We ran DD-PBE0 on HSE06 geometries on Ga on In's site next to Mo on In's site in bixbyite In2O3 (space group Ia-3) (charge +1, spin 1, on the In site with 6 O at a mean 2.18 Å and the In site with 6 O at a mean 2.19 Å, about C1 symmetry, nucleus: In with 6 O at 2.13 to 2.27 Å, 3.33 Å from the atom with the most spin) (remark: the isotropic part lacks core polarization) and found that its indium-115 isotropic HFC constant is 88.5 MHz and its axial hyperfine parameter b for indium-115 (with A∥ = a + 2b) is 1.25 MHz.

When Ga on P's site in zinc-blende InP (space group F-43m) (charge 0, spin 1, about C3v symmetry, nucleus: In with 4 P at 2.56 Å, 4.92 Å from the atom with the most spin, mean of 3 alike) is calculated with r2SCAN on HSE06 geometries (remark: the ground state is unsure; the isotropic part lacks core polarization; in a test radical the isotropic part was over 25% off the all-electron value), the indium-115 isotropic HFC constant is -12.9 MHz and the axial hyperfine parameter b for indium-115 (with A∥ = a + 2b) is -0.56 MHz.

When W on In's site next to interstitial F in InGaZnO4 (space group P2/m) (Ga and Zn ordered in rows, charge +1, spin 1/2, on the In site with 6 O at a mean 2.19 Å, about Cs symmetry, nucleus: In with 6 O at 2.14 to 2.24 Å, 3.31 Å from the atom with the most spin, mean of 2 alike) is calculated with DD-PBE0 on HSE06 geometries (remark: sensitive to the k-mesh; the isotropic part lacks core polarization), the indium-115 isotropic HFC constant is 511 MHz and the axial hyperfine parameter b for indium-115 (with A∥ = a + 2b) is 6.16 MHz.